* decomposition of surface-bound SiHF to surface-bound SiF and hydrogen adatom on Mo(321): optB88-vdW//rev-vdW-DF2 (remark: not checked against measurements) reaction energy E_rxn, non-interacting separate adsorbates -0.49 eV
* cyclo[CH2CH2CH2CH2CH2CH2]* → cyclo[CH2CH2CH2CH2CH2CH]* + H* on Ru(10-11): RPBE//rev-vdW-DF2 (remark: not checked against measurements) reaction energy E_rxn, non-interacting separate adsorbates 0.28 eV
* the reaction AlH(CH3)I* → AlHI* + CH3* on Al/Sc-terminated Al3Sc(111): RPBE//rev-vdW-DF2 (remark: this method puts whole depositions too far uphill) reaction energy E_rxn, non-interacting separate adsorbates 0.20 eV
* Al(N(CH3)2)2(ad) + TiCl4(ad) → Al(N(CH3)2)2Cl(ad) + TiCl3(ad) on γ-TiAl(110) (Al-terminated): optB88-vdW//rev-vdW-DF2 (remark: this method puts whole depositions too far uphill) reaction energy E_rxn, non-interacting separate adsorbates 0.11 eV
* amorphous SiO2 with 4.1×10¹⁴ OH/cm², reaction [C4H9O3P]H* + HfI4 → [C4H9O3P]HfI3* + HI at a full inhibitor layer of butylphosphonic acid (bound by BuPO3H2 + OH* → PC4H10O3* + H2O; 3.4 per nm²), less one molecule per cell,, 1.45 nm² periodic slab model: optB88-vdW//r²SCAN+rVV10 (remark: not checked against measurements; a chelated product may be lower; one patch of a glass that a learned potential made; the slab has a lower form) reaction energy from the separated reactants to the separated products -1.26 eV
* reaction Rh(C2H4)(acac)* → Rh(acac)* + C2H4* on Rh(111), acac: acetylacetonate: RPBE//rev-vdW-DF2 (remark: this method puts whole depositions too far uphill) reaction energy E_rxn, non-interacting separate adsorbates -0.10 eV
* H transfer from NH3* to iPr-amd* to form HiPr-amd* and NH2* on Co(0001), HiPr-amd: N,N'-diisopropylacetamidine, iPr-amd: N,N'-diisopropylacetamidinate: RPBE//rev-vdW-DF2 (remark: not checked against measurements) reaction energy E_rxn, non-interacting separate adsorbates 0.68 eV
* reaction Ir(cod)* + O* → Ir(cyclo[CCH2CH2CHCHCH2CH2CH])* + OH* on Ir(111), cod: 1,5-cyclooctadiene: r²SCAN+rVV10//rev-vdW-DF2 (remark: this method puts whole depositions too far uphill) reaction energy E_rxn, non-interacting separate adsorbates -0.03 eV
* Si(100)-(2×1), with one H on each dimer atom, reaction Si-H* + Si(nPr)(OMe)3 → Si-OMe* + SiH(nPr)(OMe)2 (Si(nPr)(OMe)3 = trimethoxy(propyl)silane), 1.18 nm² cell: optB88-vdW//r²SCAN+rVV10 (remark: not checked against measurements) reaction energy with the products still adsorbed, referenced to the separated reactants -0.34 eV, reaction energy from the separated reactants to the separated products 0.24 eV, energy cost of desorbing the volatile by-product 0.58 eV
* clean Cu(111), reaction Hf(OiPr)4 → Hf(OiPr)3* + OiPr* (Hf(OiPr)4 = tetraisopropoxohafnium), 1.48 nm² periodic slab model: optB88-vdW//r²SCAN+rVV10 (remark: not checked against measurements) reaction energy with the products still adsorbed, referenced to the separated reactants -1.40 eV
* amorphous Al2O3 with 7.2×10¹⁴ OH/cm², reaction O-H* + Mo(NtBu)2(NMe2)2 → O-Mo(NtBu)2(NMe2)* + HNMe2 (Mo(NtBu)2(NMe2)2 = bis(tert-butylimido)bis(dimethylamido)molybdenum) at a full inhibitor layer of ethanol (bound by EtOH + OH* → C2H5O* + H2O; 5.4 per nm²), 1.11 nm² periodic slab model: ωB97M-V//r²SCAN+rVV10 (remark: not checked against measurements; a surface atom is drawn up, over an unknown barrier; one patch of a glass that a learned potential made; the separated products may be too high; the slab has a lower form) reaction energy from the separated reactants to the separated products 0.98 eV
* dissociation of adsorbed CH3F into CH3* and F* on Al-terminated Al3Ta(110): rev-vdW-DF2 (remark: not checked against measurements) reaction energy E_rxn, non-interacting separate adsorbates -2.19 eV